Formula	Space group	Functional	Result
tetragonal MoNb₂O₃	P4/mmm, No. 123	DFT-r2SCAN	density 7.45 g/cm³; formation energy ΔEcp relative to the most competing phases 190 meV per atom; cohesive energy per atom 6.47 eV atom⁻¹; density of states at the Fermi level 0.33 per eV per atom
tetragonal Ca₂BCF₃	P4/nbm, No. 125	r²SCAN+rVV10	density 3.11 g/cm³; formation energy ΔEcp relative to the most competing phases 4 meV per atom; cohesive energy per atom 5.93 eV atom⁻¹
tetragonal CdPd₅As	P4/mmm, No. 123	r²SCAN+rVV10	density 10.72 g/cm³; formation energy ΔEcp relative to the most competing phases -40 meV per atom; cohesive energy per atom 4.22 eV atom⁻¹; density of states at the Fermi level 0.30 per eV per atom
Cd2(AsO4)F	C2/c	DFT-r2SCAN	density 5.59 g/cm³; formation energy ΔEcp relative to the most competing phases -36 meV per atom; cohesive energy per atom 3.82 eV atom⁻¹
monoclinic RbBr₃	P2₁/c, No. 14	r²SCAN+rVV10	density 3.86 g/cm³; formation energy ΔEcp relative to the most competing phases 23 meV per atom; cohesive energy per atom 2.36 eV atom⁻¹
LaTi2O5F	Cm	DFT-r2SCAN	density 4.59 g/cm³; cohesive energy per atom 6.75 eV atom⁻¹
orthorhombic Cu₂MgB₂O₆	Pnnm, No. 58	DFT-r2SCAN	density 4.35 g/cm³; formation energy ΔEcp relative to the most competing phases 107 meV per atom; cohesive energy per atom 5.47 eV atom⁻¹
rhombohedral ZnBa₂TeO₆	R-3m, No. 166	DFT-r2SCAN	density 6.63 g/cm³; formation energy ΔEcp relative to the most competing phases -41 meV per atom; cohesive energy per atom 4.69 eV atom⁻¹